Simulation summary

| Compound | Space group | Functional | Result |
|---|---|---|---|
| CdO6Sb2 | P-31m | derived from r²SCAN and from AFQMC on cohesion (with the RPA's size correction) | volume-normalised AFQMC cohesive energy 0.319 eV/Å³ |
| Ba2F2Te | I4/mmm | r²SCAN+rVV10 | atomic volume 26.4 Å3/atom |
| O6Rb2SnTe | P-31c | r²SCAN+rVV10 | density 5.21 g/cm3; signed distance to the hull of all other phases (positive above) -4 meV per atom; energy of cohesion 4.16 eV per atom |
| BeH6Li2V | P2_1 | r²SCAN | total magnetic moment per atom 0.00 Bohr magnetons per atom |